{"compound": "Y2Co3Si5", "space_group": "No. 15", "method": "r2SCAN", "volume [Å³/atom]": 14.6}
{"compound": "Mn2AlCr3Se8", "space_group": "No. 166", "method": "r2SCAN+rVV10", "largest atomic moment [μB]": 4.22, "magnetisation [T]": 0.74, "lead of parallel spins over the best other order [meV per magnetic atom]": 2}
{"compound": "CaCu2O4", "space_group": "No. 88", "method": "DD-r2SCANH with spin-orbit coupling", "excess of the least direct gap over the band gap by DD-r2SCANH [eV]": 0.04}
{"compound": "RuIn2", "space_group": "No. 123", "method": "r2SCAN", "formation energy [eV/atom]": -0.17}
{"compound": "CsCl-type FeCo", "method": "r2SCAN+rVV10", "density [g/cm³]": 8.42, "energy above competing phases [meV/atom]": -21, "cohesive energy [eV/atom]": 5.18, "states at Fermi level [per eV per atom]": 0.32, "observed": "density 8.23 g/cm³ (wairauite, calculated from X-ray cell)"}
{"compound": "Ti2Si", "space_group": "No. 140", "system": "(101)-oriented surface", "method": "the study of adsorption in BEEF-vdW (on RPBE's structures)", "spread of the adsorption energy of H over BEEF-vdW's ensemble [eV]": 0.08}
{"compound": "Ca2Rh3Zn", "space_group": "No. 166", "system": "(0001)-oriented surface", "method": "r2SCAN", "work function [eV]": 2.81}
{"compound": "Nd2CoGe2", "space_group": "No. 12", "method": "PBEsol", "formation energy [eV/atom]": -0.71}
{"compound": "Bi2Mg4O9", "space_group": "No. 165", "method": "derived from a search for surface states (r2SCAN)", "remark": "may differ on a face or cut of like energy", "share of the crystal's semilocal gap that the face keeps [%]": 100}
{"compound": "CaNbPd6", "space_group": "No. 123", "system": "B_{i}", "method": "r2SCAN", "binding energy of one added B atom [eV]": 1.04, "volume that one added B atom takes up [Å³]": 8.1, "change of the cell's net moment with one B atom added [μB]": 0.00}
{"compound": "Ag4Bi2O5", "space_group": "No. 52", "system": "(101)-oriented surface", "method": "r2SCAN", "semilocal electron affinity [eV]": 2.97, "semilocal ionisation energy [eV]": 5.08}
{"compound": "Fe5AlSi4", "space_group": "No. 123", "method": "r2SCAN", "volume [Å³/atom]": 10.4}
{"compound": "polar orthorhombic ZrO2", "system": "Be_{i}", "method": "the study of a defect (r2SCAN, against HSE06's band edges)", "defect's formation energy in mid-gap, under the growth that favours it [eV]": -0.29, "interstitial's formation energy in mid-gap, from its element [eV]": -0.88}
{"compound": "La2PbTe", "space_group": "R-3m", "method": "r2SCAN+rVV10", "volume [Å³/atom]": 35.3}
{"compound": "1T-TiTe2", "space_group": "P-3m1", "system": "(0001) surface", "method": "the study of adsorption in BEEF-vdW (on RPBE's structures)", "spread of the adsorption energy of O over BEEF-vdW's ensemble [eV]": 0.47, "spread of the adsorption energy of OOH over BEEF-vdW's ensemble [eV]": 0.28, "spread of the adsorption energy of O less that of OOH over BEEF-vdW's ensemble [eV]": 0.41}
{"compound": "Mg3Ag7In2", "space_group": "No. 139", "system": "(100)-oriented surface", "method": "RPBE", "adsorption energy of H by RPBE [eV]": 0.26}
{"compound": "Ruddlesden-Popper Ba2SnO4", "space_group": "No. 139", "method": "r2SCAN, of the electrons alone, at long wavelengths", "birefringence": 0.027, "refractive index": 1.998}
{"compound": "Ba4Mo3O10", "space_group": "P21", "method": "r2SCAN", "bulk modulus [GPa]": 102}
{"compound": "ZrNb2C2", "space_group": "No. 71", "method": "r2SCAN", "formation energy [eV/atom]": -0.74}
{"compound": "tetragonal Ba2YTaO6", "method": "HSE06", "net magnetic moment [μB/atom]": 0.00}
{"compound": "Ba6Y2Al4O15", "space_group": "No. 13", "method": "r2SCAN", "shear modulus [GPa]": 59, "Young's modulus [GPa]": 150, "observed": "Ba6Y2Al4O15 (phase not stated): shear modulus 52.9 GPa (ceramic), Young's modulus 132.7 GPa (ceramic)"}
{"compound": "Rb3Au3Sb2", "space_group": "No. 166", "method": "r2SCAN+rVV10", "density [g/cm³]": 7.02, "energy above competing phases [meV/atom]": -35, "cohesive energy [eV/atom]": 2.95}
{"compound": "In5P3Te3", "space_group": "Pc", "method": "HSE06", "computed least direct gap [eV]": 0.61}
{"compound": "Cu2CdSiS4", "space_group": "Pmn21", "method": "r2SCAN+rVV10", "density [g/cm³]": 4.36, "energy above competing phases [meV/atom]": -16, "cohesive energy [eV/atom]": 3.97, "observed": "density 4.258 g/cm³ (wurtz-stannite, 300 K, X-ray)"}